[r2SCAN+SOC] monoclinic lithium sulfate, free holes (remark: The holes are so heavy that they may hop rather than move in bands, which the calculation assumes): peak relaxation-time-normalized power factor at 300 K = 7.8 ×10¹⁰ W/(m K² s), peak relaxation-time-normalized power factor at 600 K = 8.3 ×10¹⁰ W/(m K² s), peak relaxation-time-normalized power factor at 900 K = 7.7 ×10¹⁰ W/(m K² s)
[HSE06+SOC] Tl2CdGeTe4 in I-42m, electrons: peak relaxation-time-normalized power factor at 300 K = 11 ×10¹⁰ W/(m K² s), peak relaxation-time-normalized power factor at 600 K = 31 ×10¹⁰ W/(m K² s), peak relaxation-time-normalized power factor at 900 K = 49 ×10¹⁰ W/(m K² s)